[r2SCAN] CuNO3 (R-3c), (10-14) surface plane: surface energy = 0.2 J/m²
[r2SCAN] LaSc2S4 (Cmcm), (0 0 1) surface plane: surface energy = 0.8 J/m²
[r2SCAN] Zr2Sn (P-62m), (20-21) surface: surface energy = 1.6 J/m²
[r2SCAN] NaPd3Ge2 (Imma), (0 0 1) surface plane: surface energy = 1.1 J/m²
[r2SCAN] BeZnP4 (P41), (110) surface: surface energy = 0.9 J/m²
[r2SCAN] TiAuHg2 (P4/nmm), (0 0 1) surface plane: surface energy = 0.4 J/m²
[r2SCAN] Ni3GeN (Pm-3m), (210) surface, no spin (remark: perhaps lowered by a distortion): surface energy = 0.7 J/m²
[r2SCAN] TaPt3 (P21/m), (1 2 -2) surface plane: surface energy = 2.2 J/m²
[r²SCAN+D4] Bi3SBr7 (P3m1), (0001) surface plane: surface energy = 0.1 J/m²
[r2SCAN] Rb2Ba2Ca3H12 (R-3), (01-15) surface plane: surface energy = 0.4 J/m²
[r²SCAN+rVV10] Rh2IrS4 (C2/m), (100) surface: surface energy = 1.0 J/m²
[PBEsol] LaThB4C2 (R-3m), (0001) surface: surface energy = 1.5 J/m²
[r2SCAN] Hf2GaAl (P4/mmm), (211) surface: surface energy = 1.8 J/m²
[r2SCAN] ThTaN3 (Pnma), (112) surface: surface energy = 1.5 J/m²
[r2SCAN] Nd3Ni2In2Sn5 (Cmmm), (1 5 1) surface plane, spin polarization neglected: surface energy = 0.8 J/m²
[r2SCAN] Au5Zn (Cmmm), (1 3 0) surface plane: surface energy = 0.9 J/m²